First-principles data

## Ti₄CuTe₈ [F-43m, cubic]
GGA-PBEsol results
enthalpy of formation: -0.61 eV atom⁻¹

## Mg₂ScCu [P4mm, tetragonal]
rev-vdW-DF2 results
remark: doubtful: it includes the strain energy of another functional's geometry
enthalpy of formation: -0.12 eV atom⁻¹

## Ag₂SnSi₃As₆ [P1, triclinic]
r2SCAN meta-GGA results
enthalpy of formation: -0.02 eV atom⁻¹

## SrHgO₂ [R-3m, rhombohedral]
vdW-DF-C09 results
remark: doubtful: it includes the strain energy of another functional's geometry
enthalpy of formation: -1.91 eV atom⁻¹

## Zn₈Te₃Se₅ [Cm, monoclinic]
rVV10 results
enthalpy of formation: -0.45 eV atom⁻¹

## Zr₃Ta₃Ir₂ [R32, rhombohedral]
HSE06 hybrid DFT results
remark: doubtful: it includes the strain energy of another functional's geometry
enthalpy of formation: -0.49 eV atom⁻¹

## SrCaO2 [I41/amd]
DFT-LDA results
remark: doubtful: it includes the strain energy of another functional's geometry
enthalpy of formation: -3.15 eV atom⁻¹

## BaSrLaO₃ [C2/c, monoclinic]
r2SCAN meta-GGA results
enthalpy of formation: -2.95 eV atom⁻¹

## Cs₃RbRhO₄ [Cm, monoclinic]
r2SCAN meta-GGA results
enthalpy of formation: -1.31 eV atom⁻¹

## AgAlSiSe₄ [I-4, tetragonal]
r2SCAN meta-GGA results
enthalpy of formation: -0.64 eV atom⁻¹

## Ag₄Sb₃AsSe₄ [Pm, monoclinic]
GGA-PBEsol results
enthalpy of formation: -0.04 eV atom⁻¹

## Ca3Hf2TaN6 [C2/m]
r2SCAN meta-GGA results
enthalpy of formation: -1.70 eV atom⁻¹

## Ba₂SrCaTe₄ [P2/m, monoclinic]
HSE06 hybrid DFT results
enthalpy of formation: -1.96 eV atom⁻¹

## Ga₄Se₃S [Cm, monoclinic]
DFT-LDA results
enthalpy of formation: -0.61 eV atom⁻¹

## ReB2-type RuB₂ [P6₃/mmc, hexagonal]
WC results
remark: doubtful: it includes the strain energy of another functional's geometry
enthalpy of formation: -0.33 eV atom⁻¹

## TaPt5 [C2/m]
GGA-PBEsol results
enthalpy of formation: -0.54 eV atom⁻¹

## La₃Pt₂Ge₄ [C2/m, monoclinic]
HSE06 hybrid DFT results
enthalpy of formation: -1.15 eV atom⁻¹

## ErCu₂Si₂ [I4/mmm, tetragonal]
GGA-PBEsol results
enthalpy of formation: -0.61 eV atom⁻¹

## TiAsS₄ [P2/m, monoclinic]
HSE06+D3(BJ) results
remark: doubtful: it includes the strain energy of another functional's geometry
enthalpy of formation: -0.77 eV atom⁻¹

## KCoCl₃ [P6₃/mmc, hexagonal]
HSE06 hybrid DFT results
remark: doubtful: the run may have ended in a false, metastable or unconverged electronic or spin state
enthalpy of formation: -1.62 eV atom⁻¹

## Zr₃Fe₂Rh [P4/mmm, tetragonal]
r2SCAN meta-GGA results
enthalpy of formation: -0.33 eV atom⁻¹

## Cd₂Hg₄S₃Se₃ [Cm, monoclinic]
PET-MAD-S 1.6 (machine-learned potential) results
enthalpy of formation: -0.42 eV atom⁻¹

## Pt8Au [Immm]
GGA-PBEsol results
enthalpy of formation: 0.02 eV atom⁻¹

## Li₂CuTaTe₄ [P-42m, tetragonal]
GGA-PBEsol results
enthalpy of formation: -0.46 eV atom⁻¹